transition state no. 3 in the aqueous NH2O⁻ reaction that cleaves the homonuclear Si-Si bond of SiH2(OH)-SiH3, a silicon cluster model, 3 further explicit waters, etchant at 1 mol/L, associative path; at this point: H transfer; ωB97M-V/SMD//B3LYP-D4; IAO charge on the central Si atom: 1.33 e; intrinsic atomic orbital (IAO) charge of the departing silicon: -0.05 e
transition state no. 3 in the aqueous OH⁻ reaction that cleaves the homonuclear Si-Si bond of Si(SiH3)2(OH)-SiH3, a silicon cluster model, no further explicit waters, etchant at 1 mol/L, associative path; at this point: H transfer; ωB97M-V/SMD//B3LYP-D4; IAO charge on the central Si atom: 1.08 e; intrinsic atomic orbital (IAO) charge of the departing silicon: -0.01 e
SiH2(GeH3)-GeH3 cluster model of SiGe at the third transition state of silicon–germanium bond scission by OH⁻ in water, 2 further explicit waters, etchant at 1 mol/L, associative path; at this point: H transfer; ωB97M-V/SMD//B3LYP-D4; IAO charge on the central Si atom: 0.89 e; intrinsic atomic orbital (IAO) charge of the departing germanium: -0.11 e
second intermediate in the aqueous cleavage of the Si-Si bond of Si(OH)3-Si(GeH3)3 (a cluster model of SiGe) by OH⁻, 3 further explicit waters, etchant at 1 mol/L, associative path; at this point: with the bond broken and a new group on the center; ωB97M-V/SMD//B3LYP-D4; IAO charge on the central Si atom: 1.93 e; intrinsic atomic orbital (IAO) charge of the departing silicon: -0.37 e